DFT results

SrGa2AlGe in Imm2 by r²SCAN → real dielectric function ε<sub>1</sub>(633 nm) 2.3, imaginary permittivity ε″ at 633 nm 29
Mg<sub>4</sub>Ag<sub>15</sub>Sn in #123 by r²SCAN → real dielectric function ε<sub>1</sub>(633 nm) -17, imaginary permittivity ε″ at 633 nm 4.4
YRu<sub>2</sub> in #227 by r²SCAN → real dielectric function ε<sub>1</sub>(633 nm) -25, imaginary permittivity ε″ at 633 nm 43
NbVAs in Pnma by r²SCAN → real dielectric function ε<sub>1</sub>(633 nm) -2.6, imaginary permittivity ε″ at 633 nm 23
AuGeSe in #29 by r²SCAN → real dielectric function ε<sub>1</sub>(633 nm) 4.3, imaginary permittivity ε″ at 633 nm 24
Hf<sub>2</sub>WZn in #123 by r²SCAN → real dielectric function ε<sub>1</sub>(633 nm) 6.2, imaginary permittivity ε″ at 633 nm 15
LaFeSiN in P4/nmm by r²SCAN → real dielectric function ε<sub>1</sub>(633 nm) 7.6, imaginary permittivity ε″ at 633 nm 10
ordered Ta<sub>0.25</sub>Nb<sub>0.75</sub>V<sub>2</sub> in #156 by r²SCAN → real dielectric function ε<sub>1</sub>(633 nm) 3.9, imaginary permittivity ε″ at 633 nm 39
Sc<sub>3</sub>Ag<sub>2</sub>Al<sub>7</sub> in #166 by r²SCAN → real dielectric function ε<sub>1</sub>(633 nm) 2.5, imaginary permittivity ε″ at 633 nm 28
HfPd5Ge in P4/mmm by r²SCAN → real dielectric function ε<sub>1</sub>(633 nm) 12, imaginary permittivity ε″ at 633 nm 36
CaCd<sub>4</sub> in #71 by r²SCAN → real dielectric function ε<sub>1</sub>(633 nm) -10, imaginary permittivity ε″ at 633 nm 18
CaLaAgAl in F-43m by r²SCAN → real dielectric function ε<sub>1</sub>(633 nm) -0.65, imaginary permittivity ε″ at 633 nm 20